DFT results

strontium orthoplumbate [Pbam, no. 55] by r2SCAN with the gap of HSE06, with independent particles => film extinction coefficient at 193 nm 0.70, refractive index n of the film at 193 nm 2.37
BaErCd4 [P6/mmm, no. 191] by linear response in r2SCAN => e-ph coupling parameter λ from the r²SCAN meta-GGA 0.55
Sr2ZnIn3 [Cm, no. 8] by r2SCAN => ρ 5.76 g cm⁻³, signed distance to the hull of all other phases (positive above) 3 meV atom⁻¹, atomisation energy per atom 2.58 eV/atom, total density of states (TDOS) at EF 0.32 per eV per atom
Zr3IrN [Cmcm] by r2SCAN+rVV10 => ρ 9.48 g cm⁻³, signed distance to the hull of all other phases (positive above) -14 meV atom⁻¹, atomisation energy per atom 7.36 eV/atom, total density of states (TDOS) at EF 0.49 per eV per atom
InSn4Te5 [R-3m, no. 166] by r2SCAN+rVV10 => incompressibility 47 GPa
WMo [Cmmm, no. 65] by r2SCAN => cell volume per atom 15.8 Å³ per atom
(010)-oriented ZrRhCu surface [Cmcm, no. 63] by PBEsol => surface energy σ 1.87 J/m^2
Mg16ZnAl12 [I-43m, no. 217] by r2SCAN => ρ(300 K) for 8 nm × 8 nm wire (r2SCAN, SOC-corrected where applicable) 41.4 μΩ cm, electron Drude lifetime τD at T = 300 K from r2SCAN, with spin–orbit correction if any 12.2 fs, phonon-limited resistivity at 77 K from the Ziman formula (r2SCAN, including any spin-orbit correction) 2.79 μΩ cm, bare plasma frequency from the r2SCAN functional, after any correction for spin-orbit effects 4.65 eV, (1/ρ)(dρ/dT) of the phonon-limited resistivity at 300 K in r2SCAN with any SOC correction 0.372 % per K, resistivity along the most resistive direction divided by that along the least resistive (r²SCAN, any spin-orbit correction included) 1.00
Cu2HgSiSeS3 [Pmn21, no. 31] by r2SCANh => net magnetization 0.00 μB per atom
tellurium pentoxide [P21, no. 4] by HSE06 => calculated minimum direct band gap 3.42 eV
BaZn2Sb2 [Pnma], (001) surface by r2SCAN => surface energy σ 0.51 J/m^2
Zn2Ni11O13 [Immm, no. 71] by Boltzmann equation in r2SCAN+U (remark: without scattering by spins) => κl,avg at T = 300 K from r²SCAN+U 23.32 W/m-K